Task: estimate the rev-vdW-DF2 result for NH2NH on Rh(111) at an initial Cp coverage of 1.9 nm⁻² (1.57 nm² cell) (remark: this method missed its lab check on clean surfaces).
Answer: formation energy relative to NH3(g) and H2(g) 0.78 eV